Simulation summary

substitutional B at a site 4.4 Å below the W(110) surface, relaxed B position: off-site
functional: RPBE on rescaled rev-vdW-DF2 geometries
remark: the same calculation in rev-vdW-DF2 missed its lab check on pure metals
substitution energy E$_{sub}$ with BH$_{3}$ gas minus 3/2 H$_{2}$ as the B reservoir and solid W as the W reservoir: 1.72 eV

an adlayer of C2H5 on Al/Co-terminated CoAl(110), 0.91 nm² cell
functional: optB88-vdW//rev-vdW-DF2
remark: not checked against measurements; a forced packing, past saturation
ΔE$_{f}$ per adsorbate at 9.9 nm^-2 vs. CH$_{4}$(g) and H$_{2}$(g), mean: 2.09 eV
ΔE$_{f}$ per adsorbate at 11.0 nm^-2 vs. CH$_{4}$(g) and H$_{2}$(g), mean: 2.49 eV